DFT results

## tetragonal Rh1 W1(110) surface (space group P4/mmm), 9.7 Å film
SevenNet-l3i5 (machine-learned potential) results
surface energy σ: 2.59 J/m^2

## hexagonal C1 N1 Ta1 W1(11-20) surface (space group P-6m2), 7.3 Å film
PBEsol results
surface energy σ: 3.44 J/m^2

## hexagonal Nb1 V2(10-10) surface (space group P63/mmc), 4.4 Å film
PBEsol results
surface energy σ: 2.88 J/m^2

## orthorhombic Al6 Fe5(001) surface (space group Immm), 11.8 Å film
PET-OMat-S (machine-learned potential) results
surface energy σ: 1.80 J/m^2

## tetragonal Ga2 Mo1 Nb2(101) surface (space group P4/mbm), 6.2 Å film
HSE06 results
remark: doubtful: it includes the strain energy of another functional's geometry
surface energy σ: 2.42 J/m^2

## tetragonal Co4 Rh1(001) surface (space group I4/mmm), 8.7 Å film
PBEsol results
surface energy σ: 2.89 J/m^2

## monoclinic Hf2 N3 Ti1(100) surface (space group P21/m), 16.2 Å film
PBEsol results
surface energy σ: 2.89 J/m^2

## CaSe2O5 (space group C2/c), (001) surface, 8.0 Å film
r2SCAN results
surface energy σ: 0.27 J/m^2